DFT results

Calculations on a Si dangling bond (backed by three O) with P in place of the Si near the interface of SiO2 on Si(110) (4.3 Å into the amorphous SiO2 from interface 2) with hybrid DFT (HSE06) (remark: one site in one model; shallow levels aren't counted) yield a stable charge across the gap of Si of 0.00 e.